DFT results

Nb(100) (Im-3m) grown on Lu2Ti2O7(100) (Fd-3m) | r2SCAN+rVV10 | closest atomic contact across the interface 2.01 Å | dipole-induced potential shift at the interface 0.68 eV
Pa-3 PdSb2(100) on P41212 TeO2(101) | r2SCAN+rVV10 | closest atomic contact across the interface 2.14 Å | dipole-induced potential shift at the interface 0.09 eV
Ba2OTe(001) (P4/nmm) grown on In2O3(100) (Ia-3) | r2SCAN+rVV10 | closest atomic contact across the interface 2.38 Å
TaAs2(10-1) (C2/m) grown on HfSiO4(101) (I4_1/amd) | r2SCAN+rVV10 | closest atomic contact across the interface 2.73 Å | dipole-induced potential shift at the interface 0.31 eV
Ba4Sb2O(001) (I4/mmm) grown on NdAlO3(01-12) (R-3c) | r2SCAN+rVV10 | closest atomic contact across the interface 2.38 Å
Nb3Te4(10-10) (P6_3/m) grown on SrAu2O4(112) (I4_1/a) | r2SCAN+rVV10 | closest atomic contact across the interface 1.77 Å | dipole-induced potential shift at the interface -2.14 eV
Sb(0001) (R-3m) grown on Sc4C3(110) (I-43d) | r2SCAN+rVV10 | closest atomic contact across the interface 2.15 Å
Fm-3m Rh2P(110) on Fdd2 Sr3As4(010) | r2SCAN+rVV10 | closest atomic contact across the interface 2.39 Å | dipole-induced potential shift at the interface 1.55 eV
TiC(100) (Fm-3m) grown on BaZnF4(010) (Cmc2_1) | r2SCAN+rVV10 | closest atomic contact across the interface 2.29 Å | dipole-induced potential shift at the interface 0.91 eV
Fm-3m Cu(110) on I23 Bi12GeO20(110) | r2SCAN+rVV10 | closest atomic contact across the interface 2.00 Å | dipole-induced potential shift at the interface 0.60 eV
Fm-3m Co2MnSn(110) on F-43m InAs(110) | r2SCAN+rVV10 | closest atomic contact across the interface 2.27 Å | dipole-induced potential shift at the interface 0.36 eV
R32 Ni3S2(10-11) on Fd-3m MgAl2O4(100) | r2SCAN+rVV10 | closest atomic contact across the interface 1.90 Å
P-31c Ti3O(0001) on Fm-3m K2S(111) | r2SCAN+rVV10 | closest atomic contact across the interface 2.47 Å | dipole-induced potential shift at the interface 3.73 eV
YAg(110) (Pm-3m) grown on As2S3(010) (P2_1/c) | r2SCAN+rVV10 | closest atomic contact across the interface 2.46 Å | dipole-induced potential shift at the interface -1.34 eV
Pnma TiSi(110) on P41212 TeO2(100) | r2SCAN+rVV10 | closest atomic contact across the interface 1.68 Å | dipole-induced potential shift at the interface 0.39 eV
DyH2(111) (Fm-3m) grown on Sr3V2O8(0001) (R-3m) | r2SCAN+rVV10 | closest atomic contact across the interface 2.27 Å | dipole-induced potential shift at the interface 2.31 eV
PtCoO2(11-20) (R-3m) grown on TeO2(101) (P4_12_12) | r2SCAN+rVV10 | closest atomic contact across the interface 1.82 Å | dipole-induced potential shift at the interface -0.11 eV
YSi2(10-11) (P6/mmm) grown on CuGaSe2(110) (I-42d) | r2SCAN+rVV10 | closest atomic contact across the interface 2.33 Å | dipole-induced potential shift at the interface -0.66 eV
TaIr3(111) (Pm-3m) grown on MoS2(0001) (R3m) | r2SCAN+rVV10 | closest atomic contact across the interface 2.34 Å | dipole-induced potential shift at the interface 0.62 eV
Im-3m Ta(100) on Pa-3 MgTe2(100) | r2SCAN+rVV10 | closest atomic contact across the interface 2.77 Å | dipole-induced potential shift at the interface -0.81 eV
Pmmn Cu3Al(100) on Pnma PbCl2(001) | r2SCAN+rVV10 | closest atomic contact across the interface 2.49 Å | dipole-induced potential shift at the interface 0.82 eV
HfRu(110) (Pm-3m) grown on Zn2SnO4(100) (Imma) [spinel (110)] | r2SCAN+rVV10 | closest atomic contact across the interface 2.06 Å | dipole-induced potential shift at the interface 0.31 eV
V2GaC(0001) (P6_3/mmc) grown on Al4C3(0001) (R-3m) | r2SCAN+rVV10 | closest atomic contact across the interface 2.46 Å | dipole-induced potential shift at the interface 2.25 eV
CoSn(10-10) (P6/mmm) grown on SrTiO3(110) (Pm-3m) | r2SCAN+rVV10 | closest atomic contact across the interface 1.84 Å | dipole-induced potential shift at the interface 0.43 eV
VN(100) (Fm-3m) grown on WSe2(0001) (P6_3/mmc) | r2SCAN+rVV10 | closest atomic contact across the interface 3.07 Å | dipole-induced potential shift at the interface -0.23 eV
SrNb4O6(001) (P4/mmm) grown on KSnAs(10-10) (P6_3mc) | r2SCAN+rVV10 | closest atomic contact across the interface 2.40 Å | dipole-induced potential shift at the interface -0.13 eV
CuSe2(010) (Pnnm) grown on YN(100) (Fm-3m) | r2SCAN+rVV10 | closest atomic contact across the interface 2.92 Å | dipole-induced potential shift at the interface 1.40 eV
YSi(111) (Cmcm) grown on InSb(110) (F-43m) | r2SCAN+rVV10 | closest atomic contact across the interface 2.66 Å | dipole-induced potential shift at the interface -0.59 eV
Au(111) (Fm-3m) grown on La2Hf2O7(110) (Fd-3m) | r2SCAN+rVV10 | closest atomic contact across the interface 2.21 Å | dipole-induced potential shift at the interface 1.39 eV
Co2Si(001) (Pnma) grown on MgO(100) (Fm-3m) | r2SCAN+rVV10 | closest atomic contact across the interface 2.13 Å | dipole-induced potential shift at the interface 1.54 eV
GeO2(10-11) (P3_121) grown on C(110) (Fd-3m) | r2SCAN+rVV10 | closest atomic contact across the interface 1.39 Å
Pm-3m NdZn(100) on R-3m BaTiF6(10-10) | r2SCAN+rVV10 | closest atomic contact across the interface 2.36 Å | dipole-induced potential shift at the interface -1.32 eV